First-principles data

When SrZrO₃ perovskite (1 Mg_Zr + 1 O vacancy per 8 f.u.) (minimum-energy configuration among those sampled, fully optimized, P1 symmetry, a ≤ b ≤ c in pseudocubic notation) is calculated with r2SCAN+rVV10 (remark: not checked against measurements; includes local shifts around the defects), the mean polar off-centring of zirconium along the a axis is 0.038 angstrom, the average polar displacement of Zr along b is 0.014 angstrom, the average polar displacement of Zr along c is 0.006 angstrom and the polarization P from ionic displacements and formal charges is 4.5 μC cm⁻².